DFT results

ωB97M-V//r2SCAN+rVV10 run on RuCp2 adsorbed on hydroxylated anatase TiO2(001), with 4.7 terminal OH per nm², adsorbed without dissociation, 0.78/nm² (remark: not checked against measurements; the real surface's reconstruction is left out) finished: E_ads (negative for stable adsorption) = -0.76 eV
HSE06-D3//r2SCAN+rVV10 run on GaEt3 adsorbed on bare wurtzite ZnO(10-10), adsorbed without dissociation, 0.75/nm² (remark: not checked against measurements) finished: E_ads (negative for stable adsorption) = -2.17 eV
rev-vdW-DF2 run on Mo(NMe2)4 adsorbed on bare Co(0001), adsorbed without dissociation, 0.68/nm² (remark: the same calculation in r2SCAN+rVV10 missed its lab check) finished: E_ads (negative for stable adsorption) = -2.61 eV
r2SCAN+rVV10 run on SiMe4 adsorbed on amorphous InGaZnO4 with 6.9 OH per nm², adsorbed without dissociation, 0.86/nm² (remark: not checked against measurements; one small patch, and a learned potential made the glass; the surface is metastable, as it has a lower form) finished: E_ads (negative for stable adsorption) = -0.60 eV
r2SCAN+rVV10//rev-vdW-DF2 run on Al/Ni-terminated NiAl(110) with adsorbed CH3I (remark: the same calculation in rev-vdW-DF2 missed its lab check) finished: adsorption energy (negative values indicate binding) = -0.58 eV, E_f [CH4(g)/HI(g)/H2(g) reference] = 0.16 eV
optB88-vdW//rev-vdW-DF2 run on Ni/Si-terminated NiSi(111) with adsorbed CH2NH (remark: the same calculation in rev-vdW-DF2 missed its lab check) finished: adsorption energy (negative values indicate binding) = -2.39 eV, E_f [CH4(g)/NH3(g)/H2(g) reference] = -0.05 eV
HSE06-D3//r2SCAN+rVV10 run on MeSH adsorbed on Si0.5Ge0.5(100)-(2×1), with one H on each dimer atom, adsorbed without dissociation, 0.82/nm² (remark: not checked against measurements; one random arrangement of the alloy) finished: E_ads (negative for stable adsorption) = -0.31 eV
rev-vdW-DF2//r2SCAN+rVV10 run on HCl adsorbed on bare zinc-blende ZnS(110), coverage 0.82 per nm², intact (remark: the same calculation in r2SCAN+rVV10 missed its lab check) finished: E_ads (negative for stable adsorption) = -0.51 eV
HSE06-D3//r2SCAN+rVV10 run on AlCl3 adsorbed on hydroxylated tetragonal SrTiO3(001), SrO-terminated, with 3.3 OH bridging two Sr and 3.3 lattice OH per nm², adsorbed without dissociation, 0.83/nm² (remark: not checked against measurements; the real surface's reconstruction is left out; counts from the monomer, though the vapour can be largely dimers; the surface is metastable, as it has a lower form) finished: E_ads (negative for stable adsorption) = -4.51 eV
rev-vdW-DF2//r2SCAN+rVV10 run on H2S adsorbed on AlN(10-10), with one F on each top Al and one H on each top N, coverage 1.08 per nm², intact (remark: not checked against measurements) finished: E_ads (negative for stable adsorption) = -0.42 eV
HSE06-D3//r2SCAN+rVV10 run on pyridine adsorbed on bare GaN(10-10), adsorbed without dissociation, 1.01/nm² (remark: not checked against measurements) finished: E_ads (negative for stable adsorption) = -1.76 eV
vdW-DF2 run on O atom adsorbed on the clean Pd(111) surface, surface concentration 0.95E14 cm-2 (remark: the same calculation in r2SCAN+rVV10 missed its lab check) finished: E_ads (negative for stable adsorption) = -4.10 eV, ΔE_ads relative to ½ O2(g) = -1.41 eV
optB88-vdW//rev-vdW-DF2 run on adsorbed CO2 on Ru(10-15) (remark: the same calculation in rev-vdW-DF2 missed its lab check) finished: adsorption energy (negative values indicate binding) = -1.13 eV, E_f [H2O(g)/CH4(g)/H2(g) reference] = 0.74 eV
rev-vdW-DF2 run on SiCl3CH2CHCH2 adsorbed on Ni-terminated δ-Ni2Si(100) (axes b < a < c) (remark: this method missed its lab check) finished: adsorption energy (negative values indicate binding) = -1.75 eV, formation energy w.r.t. CH4(g) + SiH4(g) + HCl(g) + H2(g) = -1.32 eV
vdW-DF2 run on Mo(CO)6 on p(2×1)-O/W(110), 0.5 ML O in threefold hollows, adsorbed without dissociation, 0.88/nm² (remark: not checked against measurements; at best metastable, as a reacted form is lower in r2SCAN+rVV10; a bond of the surface opens) finished: E_ads (negative for stable adsorption) = 1.21 eV
RPBE//rev-vdW-DF2 run on Ni(PF3)4 on Si-terminated NiSi2(111) (remark: the same calculation in rev-vdW-DF2 missed its lab check) finished: adsorption energy (negative values indicate binding) = 0.24 eV, formation energy relative to Ni(s), HF(g), PH3(g) and H2(g) = -5.27 eV